DFT results

copper tantalum oxide CuTaO₃ [C2/m], (110) slab, terminated by O over O and Cu, from the bulk band edges
functional: r2SCAN meta-GGA
electron affinity: 4.13 eV

MgGa₂SiN₄(102) slab [I4̄2m], terminated by MgGa₂SiN₄ over MgGa₂SiN₄, from the bulk band edges
functional: r2SCAN meta-GGA
electron affinity: 2.73 eV

Ga2AlN3 [Imm2], (100) surface, ending in Ga2AlN3 over Ga2AlN3, from the bulk band edges
functional: HSE06 hybrid DFT
electron affinity: 2.84 eV

C₁₈H₆Ca₃O₁₂(011̄5) slab [R3̄], terminated by O (out of CO₃) over CO₂ (out of CO₃), H and HC₃O, from the bulk band edges
functional: r2SCAN+rVV10
electron affinity: 3.67 eV

NiV2O6·4H2O [C2/c], (100) surface, ending in O over VH, from the bulk band edges
functional: r2SCAN+U
electron affinity: 4.37 eV

sodium lanthanum osmium oxide NaLa₂OsO₆ [P2₁/c], (010) slab, terminated by O over O, from the bulk band edges
functional: r2SCAN meta-GGA
electron affinity: 3.34 eV

Ba₂CaB₆O₁₂(0001) slab [R3̄c], terminated by Ba over B₃O₆, from the bulk band edges
functional: r2SCAN meta-GGA
electron affinity: 0.10 eV

SnIrS [P21/c], (100) surface, ending in S over Ir, from the bulk band edges
functional: HSE06 hybrid DFT
electron affinity: 4.44 eV

C₄H₁₄CdCl₄N₂(001) slab [P2₁/c], terminated by H (out of HCl) over Cl (out of HCl) and H, from the bulk band edges
functional: r2SCAN+rVV10
electron affinity: 3.01 eV

NiV2O6 [P-1], (11-1) surface, ending in 3 O over Ni, from the bulk band edges
functional: r2SCAN+U
electron affinity: 5.39 eV

strontium cobalt fluoride SrCoF₅ [C2/c], (110) slab, terminated by F over F and F, from the bulk band edges
functional: r2SCAN+U
electron affinity: 7.72 eV

TiSi₂O₆(111̄) slab [C2/c], terminated by O over Si, from the bulk band edges
functional: HSE06 hybrid DFT
electron affinity: 4.35 eV

dicesium chromate(101) slab [Pnma], terminated by 2 O over Cs, from the bulk band edges
functional: r2SCAN meta-GGA
electron affinity: 2.61 eV

hexagonal zinc monoselenide(101̄0) slab, terminated by ZnSe over ZnSe, from the bulk band edges
functional: r2SCAN meta-GGA
electron affinity: 4.02 eV
lab value: ZnSe (F-43m): electron affinity = 4.09 eV (approximate value)

yttrium manganese aluminum sulfide Y₃MnAlS₇ [P6₃], (123̄0) slab, terminated by 2 S over S, from the bulk band edges
functional: HSE06 hybrid DFT
electron affinity: 3.82 eV

barium monouranate(010) slab [Pbcm], terminated by half a layer of O over Ba, from the bulk band edges
functional: r2SCAN meta-GGA
electron affinity: 2.61 eV

In₂Te₂S(110) slab [Imm2], terminated by Te over In, from the bulk band edges
functional: r2SCAN+rVV10
electron affinity: 4.54 eV

sodium iron trifluoride(001) slab [Cmcm], terminated by F over Fe, from the bulk band edges
functional: HSE06 hybrid DFT
electron affinity: 2.01 eV

Mg₂Mn(PO₄)₂(011) slab [P2₁/c], terminated by O over Mg, O, P and O, from the bulk band edges
functional: r2SCAN+U
electron affinity: 2.50 eV

Ca2GeB2O7 [P-421m], (100) surface, ending in O over Ca, from the bulk band edges
functional: HSE06 hybrid DFT
electron affinity: 0.87 eV

CaFe₂O(BO₃)₂(0001) slab [R32], terminated by half a layer of Ca over O₃B, from the bulk band edges
functional: r2SCAN+U
electron affinity: 1.59 eV

InGeS₃(100) slab [C2/m], terminated by S over S and InGe, from the bulk band edges
functional: r2SCAN+rVV10
electron affinity: 4.91 eV

phosphophyllite (Zn₂Fe(PO₄)₂·4H₂O), (101̄) slab, terminated by H over half a layer of H and H, from the bulk band edges
functional: r2SCAN+U
electron affinity: 2.58 eV

barium lanthanum bismuth sulfide BaLaBi₂S₆ [P2₁/c], (010) slab, terminated by 2 S over LaBi, from the bulk band edges
functional: HSE06 hybrid DFT
electron affinity: 3.94 eV